Simulation summary

Within vdW-DF-C09, orthorhombic Mn-Fe-Pd-Ni compound MnFe2Pd3Ni6 (Pmm2) (+1.6% equibiaxial strain in (001)) is found to have a net spin moment of 1.2 μ_B/atom.

Within r2SCAN, trigonal Ni3MgSi2O8 (P-3m1) is found to have a net spin moment of 0.0 μ_B/atom.

Within PBE, orthorhombic iron cobalt boride FeCoB2 (Pmn21) is found to have a net spin moment of 0.3 μ_B/atom.

trigonal Co7Ge2Si2 (P3m1) was studied in AM05, where its net spin moment equals 0.1 μ_B/atom.

hexagonal AsVSe4 (P-6m2) (lattice fixed to that of SbVSe4) was studied in PBE+D3(BJ), where its net spin moment equals 0.2 μ_B/atom.

ScMn2Sb2 (P-3m1) (+1.2% biaxial strain in the (0001) plane) was studied in PBEsol, where its net spin moment equals 0.0 μ_B/atom.

Within PBEsol, tetragonal Co-Ni-Al compound CoNi2Al3 (P4/mmm) is found to have a net spin moment of 0.1 μ_B/atom.

RuCoCuAl3 (Amm2) was studied in AM05, where its net spin moment equals 0.1 μ_B/atom.

Within r2SCAN, Fe7NiB4 (Amm2) (at 10 GPa) is found to have a net spin moment of 1.3 μ_B/atom.

orthorhombic Fe-Co-Pt compound Fe4Co3Pt (Cmmm) (uniaxial [010] strain of +2%, laterally clamped) was studied in PBEsol, where its net spin moment equals 2.0 μ_B/atom.

rhombohedral bismuth vanadium oxide BiVO3 (R3m) was studied in PBEsol, where its net spin moment equals 0.4 μ_B/atom.

tetragonal strontium ruthenium niobium oxide Sr2RuNbO6 (I4/m) (+0.75% equibiaxial strain in (001)) was studied in HSE06, where its net spin moment equals 0.1 μ_B/atom.

Within PBE, Mn3NiN (P4/mmm) (-0.5% uniaxial strain along [110]) is found to have a net spin moment of 0.9 μ_B/atom.

Within PBEsol, hexagonal NbFeAs2Cl2 (P-6m2) (moments aligned ferromagnetically) is found to have a net spin moment of 0.0 μ_B/atom.

Within PBEsol, monoclinic tantalum ruthenium oxide TaRuO4 (P21/c) is found to have a net spin moment of 0.1 μ_B/atom.

Within r2SCAN, orthorhombic Co-Fe-Ni compound CoFe2Ni (Pmm2) is found to have a net spin moment of 2.0 μ_B/atom.

Mo2Co (Fm-3m) was studied in PBE (remark: not the ground state; doubtful), where its net spin moment equals 0.1 μ_B/atom.

antiperovskite MgCCo3 (AFM, alternating (111) planes) was studied in PBE, where its net spin moment equals 0.0 μ_B/atom.

Within PBE, orthorhombic Sr-Eu-Al compound SrEuAl8 (Cmmm) (-4.5% equibiaxial strain in (001)) is found to have a net spin moment of 0.7 μ_B/atom.

Within PBE, a 2D form of titanium vanadium hafnium sulfide TiVHfS6 is found to have a net spin moment of 0.1 μ_B/atom.

Within LDA, rhombohedral manganese iridium mercury germanide Mn2Ir4HgGe (R-3m) (-3% equibiaxial strain in (0001)) is found to have a net spin moment of 1.0 μ_B/atom.

Within PBE, orthorhombic zirconium cobalt germanide Zr3Co2Ge3 (Cmcm) is found to have a net spin moment of 0.1 μ_B/atom.

Within revPBE, tetragonal Ru-Ni-Al compound RuNi6Al (P4/mmm) is found to have a net spin moment of 0.5 μ_B/atom.

orthorhombic Mn-Co-Ni compound Mn2CoNi (Pmmm) (+1.2% equibiaxial strain in (010)) was studied in PBE (remark: doubtful), where its net spin moment equals 0.1 μ_B/atom.

Within PBEsol, a 2D form of nickel oxide NiO is found to have a net spin moment of 0.5 μ_B/atom.

NiCrSb (F-43m) was studied in PBEsol, where its net spin moment equals 1.0 μ_B/atom.

cubic Fe-Co-Ga compound Fe2CoGa (Fm-3m) was studied in revTPSS, where its net spin moment equals 1.5 μ_B/atom. Measurements on Fe2CoGa (Fm-3m) find a saturation moment per atom of 1.27 μB (L2_1).

Within PBEsol, tetragonal hafnium zirconium chromium nitride HfZrCrN3 (I4mm) is found to have a net spin moment of 0.4 μ_B/atom.

Within r2SCAN, monoclinic Co2Cs2As2O7 (Cm) is found to have a net spin moment of 0.0 μ_B/atom.

cubic thallium osmium bromide Tl2OsBr6 (Fm-3m) (lattice fixed to that of K2OsBr6) was studied in LDA, where its net spin moment equals 0.2 μ_B/atom.

Within WC, tetragonal barium tin ruthenium oxide Ba2SnRuO6 (P4/mmm) is found to have a net spin moment of 0.2 μ_B/atom.

Within PBE, tetragonal Co-Pd-Cu compound Co2Pd5Cu21 (P4/mmm) is found to have a net spin moment of 0.1 μ_B/atom.